DFT results

When Fe2AlSi (P4/mmm) (-3.6% biaxial strain in the (100) plane) is calculated with MACE-MPA-0 (machine-learned potential), the volume is 10.5 Å³/atom. We ran DFT-HSE06 on Cu2SbTe (P-6m2) and found that its density of states within about 0.2 eV of the Fermi level is 0.418 states/eV per atom. When AlB2N2P (I-4m2) (+1.5% uniaxial strain along [110]) is calculated with DFT-PBEsol, the volume is 9.4 Å³/atom. When Ag3C3N3Te2S (Cm) is calculated with PET-MAD-S 1.6 (machine-learned potential), the formation energy is 0.30 eV/atom. When zinc blende indium antimonide (F-43m) (+2.4% uniaxial strain along [001], other dimensions held) is calculated with DFT-PBEsol, the energy relative to the unstrained cell is 3.661 meV/atom and the uniaxial stress, positive in tension is 1.415 GPa. When ordered Ga0.5Al0.5As0.5Sb0.5 (P3m1) is calculated with HISS, the volume is 25.5 Å³/atom. When Mg2Cd2BeSe5 (Imm2) is calculated with DFT-PBEsol (remark: without LO-TO splitting), the highest zone-center phonon frequency is 477 cm-1. We ran mBEEF on LaAuGa3 (I4mm) (on the lattice of LaNiGa3) and found that its density of states within about 0.2 eV of the Fermi level is 0.248 states/eV per atom. We ran DFT-PBEsol on ordered MgSe0.5Te0.5 (I-42d) (-1.5% biaxial strain in the (100) plane) and found that its volume is 29.3 Å³/atom. We ran DFT-PBEsol on BaCaAu2P2 (P-3m1) and found that its elastic constant C44 is 34.22 GPa, its Poisson's ratio (Hill average) is 0.271, its longitudinal speed of sound in a polycrystal is 3.972 km/s, its transverse speed of sound in a polycrystal is 2.225 km/s and its elastic Debye temperature is 261.8 K. When ZrSHCl (R3m) (-1.2% uniaxial strain along [1-100]) is calculated with PET-OMat-S+D3(BJ) (machine-learned potential) (remark: without LO-TO splitting), the highest zone-center phonon frequency is 1389 cm-1. When CdO (cadmium oxide) (I4/m) (+2.4% uniaxial strain along [100]) is calculated with DFT-HSE06, the lattice constant c is 3.718 Å, the density is 5.498 g/cm³, the mean distance to the nearest neighbour is 2.127 Å, the shortest distance from Cd to its first shell of neighbours is 2.122 Å, the longest distance from Cd to its first shell of neighbours is 2.243 Å and the mean transverse strain is -1.043 %. When unstrained CdO (cubic, Fm-3m) is measured, the density is 8150 kg/m³ (298 K). When YScZn2 (P4/mmm) is calculated with HSEsol, the density of states within about 0.2 eV of the Fermi level is 0.569 states/eV per atom and the mean Fermi velocity is 4.576 10⁵ m/s. We ran r2SCAN+D3(BJ) on IrSnSe4 (C2/m) (-1.6% biaxial strain in the (100) plane) and found that its density of states within about 0.2 eV of the Fermi level is 0.639 states/eV per atom, its energy relative to the unstrained cell is 6.108 meV/atom and its mean in-plane stress, positive in tension is -2.601 GPa. When Cr3Rh (Pm-3m) is calculated with DFT-r2SCAN (remark: without LO-TO splitting), the highest zone-center phonon frequency is 314 cm-1. When FeB-type TiSi (Pnma) is calculated with CHGNet 0.3.0 (machine-learned potential), the lowest optical phonon at the zone centre (negative if imaginary) is 114.4 cm⁻¹.